clean Cu(111), ordered monolayer of the phosphonic acid C8H19O3P (R-PO(OH)2 → RPO3* + H2, R = octyl), areal density 5.21 nm⁻², 2-molecule supercell by rev-vdW-DF2 (remark: includes a rearrangement of the surface) => n(gauche) for the tail bonds 0 per cell, average number of bonds formed with the substrate 5 per molecule, average distance from the adsorbate's O to the surface Cu atoms it is bonded to 2.03 Å
bare α-Al2O3(0001), ordered monolayer of the carboxylic acid C5H10O2 (R-COOH → RCOO* + H*, R = butyl, H* on a surface anion), 5.11 molecules per nm², 1 per cell by rev-vdW-DF2 => n(gauche) for the tail bonds 0 per cell, average number of bonds formed with the substrate 1 per molecule, d(O_mol–Al_surf) 1.78 Å
bare Co(0001), ordered monolayer of the thiol C12H23F3S (R-SH → RS* + ½ H2, R = 12,12,12-trifluorododecyl), 3.81 molecules per nm², 1 per cell by rev-vdW-DF2 => n(gauche) for the tail bonds 0 per cell, average number of bonds formed with the substrate 3 per molecule, average distance from the adsorbate's S to the surface Co atoms it is bonded to 2.23 Å
bare Cu2O(111) surface, ordered monolayer of the phosphonic acid C11H23O3P (R-PO(OH)2 → RPO3H* + H*, R = undec-10-enyl, H* on a surface anion), areal density 3.23 nm⁻², 1-molecule supercell by rev-vdW-DF2 (remark: a non-stoichiometric surface may be more stable; includes a rearrangement of the surface) => n(gauche) for the tail bonds 0 per cell, average number of bonds formed with the substrate 1 per molecule, d(O_mol–Cu_surf) 1.85 Å